First-principles data

Zn2SnPb3Te6 (P3m1, #156) by DFT (PBEsol) → density 7.761 g/cm³, mean distance to the nearest neighbour 3.019 Å, lattice constant a 4.329 Å, lattice constant c 21.58 Å, mean distance from the Zn site to its 6 nearest neighbours 2.905 Å
TaW2SiMo2 (I4/mmm) by r2SCAN meta-GGA → density 13.68 g/cm³, mean distance to the nearest neighbour 2.693 Å, lattice constant a 4.476 Å, lattice constant c 18.63 Å, mean distance from the Si site to its 8 nearest neighbours 2.705 Å